trigonal S4SnZr in P-3m1 / HSE / theoretical band gap 1.76 eV
Ta2W5Ru in Fmmm / GGA-PBE / formation energy -0.07 eV per atom
orthorhombic Ca2NaS4Sb in Fmm2 / r²SCAN / magnetic moment 0.00 μB per atom
BeW2O7 in C2 / r²SCAN / volume 14.3 Å³ per atom
trigonal Al2Au2Li in P-3m1 / phonons alone in PBEsol, at 300 K / mean free path of electrons at 300 K 19.3 nm
RbPtTl4Se2 in P4/mmm / r2SCAN+rVV10 / volume 29.8 Å³ per atom
orthorhombic AlCuP4Si2 in Pmn21 / r²SCAN / density 3.04 g/cm³ / cohesive energy 4.17 eV/atom
orthorhombic AgCs2S4V in Fddd / HSE / theoretical least direct gap 2.60 eV